Computed values

Mn8Si2B3 (Pmmn, No. 59) by r²SCAN (remark: the magnetic order is undecided) -> largest atom-resolved magnetic moment 3.16 μ_B, magnetic polarization J 0.00 T, magnitude of the spin polarization at the Fermi level 0.00 %, energy gain of the FM state over the most stable alternative spin configuration -3 meV per magnetic atom
Bi17W3O34 (P1, No. 1) by r²SCAN (remark: the magnetic order is undecided) -> largest atom-resolved magnetic moment 0.29 μ_B, magnetic polarization J 0.01 T
MoGa31Sb8As24 (Cm, No. 8) by r²SCAN+rVV10 -> largest atom-resolved magnetic moment 1.73 μ_B, magnetic polarization J 0.00 T, magnitude of the spin polarization at the Fermi level 0.00 %, energy gain of the FM state over the most stable alternative spin configuration -4 meV per magnetic atom
LiPuBi (P63/mmc) by r²SCAN -> largest atom-resolved magnetic moment 5.53 μ_B, magnetic polarization J 0.92 T, magnitude of the spin polarization at the Fermi level 100 %, energy gain of the FM state over the most stable alternative spin configuration 22 meV per magnetic atom